Simulation summary

[DFT (PBEsol)] NiHf3Si4 (Pm, no. 6), ε_biax = +0.75% in the (010) plane: volume = 15.9 Å³ per atom